Simulation summary

Task: estimate the r2SCAN result for the (1 0 -2) surface plane of Pb₃MoO₆ (P2₁/m, monoclinic).
Answer: surface energy 0.29 J/m²

Task: estimate the r2SCAN result for the (3-1-24) surface of LaFe6Pt2TlSb24 (R-3) (no spin).
Answer: surface energy 1.04 J/m²

Task: estimate the r²SCAN+rVV10 result for the (11-23) surface of (SF3)(BF4) (R3).
Answer: surface energy 0.17 J/m²

Q: What does r2SCAN give for the (2 0 1) surface plane of Pd₅Cu₂In₂ (P4/mmm, tetragonal)?
A: The surface energy is 1.38 J/m².

Q: What does r²SCAN+rVV10 give for the (01-15) surface plane of BiSbAsTe₃SI (R3m, rhombohedral)?
A: The surface energy is 0.37 J/m².

Task: estimate the r²SCAN+rVV10 result for the (10-10) surface plane of ordered NaSn₀.₅Ge₀.₅Br₃ (R3, rhombohedral).
Answer: surface energy 0.22 J/m²

Task: estimate the r2SCAN result for the (331) surface of IrSi2 (Fm-3m).
Answer: surface energy 1.39 J/m²

Task: estimate the r2SCAN result for the (201) surface of TlAuS (Cmce).
Answer: surface energy 0.18 J/m²